Simulation summary

crystal & space group & case & theory & remark & E_surf [J m⁻²] \\
\hline
B1 hafnium nitride(001) surface & - & 11.2 Å film & MACE-MPA-0 (machine-learned potential) & - & 1.38 \\
wurtzite lithium chloride(11-20) surface & - & 13.7 Å film & r2SCAN & doubtful: it includes the strain energy of another functional's geometry & 0.26 \\
Mg5ZnO6(010) surface & Cmmm & 6.3 Å film & rigid-ion Morse (force field) & - & 1.10 \\
β-lead fluoride(111) surface & - & 10.2 Å film & LDA & doubtful: it includes the strain energy of another functional's geometry & 0.35 \\